First-principles data

| Crystal | Space group | System | Method | Remark | Result |
|---|---|---|---|---|---|
| alpha-gallium nitride | - | Br dopant on a N site, growth conditions giving the lowest defect formation energy | r2SCAN with HSE06 band edges | further charges may be stable | E_form (EF at midgap) 2.99 eV |
| InCa2N | Cmcm | neutral missing N atom, N-rich limit | r²SCAN | - | defect formation energy 1.7 eV |
| Ag2TeS3 | Cc | F on S's site, site 4a at 0.26 0.46 0.68 | r2SCAN with HSE06 band edges | - | transition level ε(-/+) measured from the VBM 1.25 eV; transition level ε(-/+) measured down from the CBM 1.02 eV |
| Eu2GeB2O8 | Pbcn | (110) face, terminated by O (out of GeO2) over GeO (out of GeO2) and BO | r²SCAN | - | outward relaxation of surface O atoms relative to the slab center 0.29 angstrom |
| TiBa3S5 | I4/mcm | missing Ti atom | r2SCAN+rVV10 with HSE06 band edges | further charges may be stable | transition level ε(0/2+) measured from the VBM 0.74 eV; transition level ε(0/2+) measured down from the CBM 1.47 eV; transition level ε(2-/0) measured from the VBM 1.24 eV; transition level ε(2-/0) measured down from the CBM 0.97 eV; transition level ε(4-/2-) measured from the VBM 1.66 eV; transition level ε(4-/2-) measured down from the CBM 0.54 eV |
| Ag3VSe3S | R3m | F on Se's site, in the growth that favours it most | r2SCAN+rVV10 with HSE06 band edges | - | defect formation energy at the valence band maximum (q = +1) 1.47 eV; defect formation energy at the valence band maximum (q = 0) 1.58 eV; defect formation energy at the valence band maximum (q = -1) 3.14 eV |
| orthorhombic BeSiN2 | Pna21 | - | r2SCAN with HSE06 band edges | - | p-type pinning energy E_pin(p) − E_VBM 1.59 eV; depth of the n-type pinning level below EC 1.73 eV |
| rutile SnO2 | P42/mnm | interstitial Si | r2SCAN with HSE06 band edges | further charges may be stable | unpaired electron count at charge +4 0.00; unpaired electron count at charge +3 1 |